First-principles data

Calculations on In2ZnMg3P2N8 (P1, #1) with AM05 (remark: doubtful: it includes the strain energy of another functional's geometry) yield a ΔEf of -0.8 eV per atom. With DFT (PBEsol), we obtain for Au2Rh7 (P-31m, #162) a theoretical density of 14.41 g/cm3, a mean nearest-neighbour (NN) spacing of 2.652 Å, a lattice parameter along the a axis of 4.721 Å, a cell parameter along the c axis of 6.655 Å and a mean Rh-site bond distance (CN = 12) of 2.716 Å.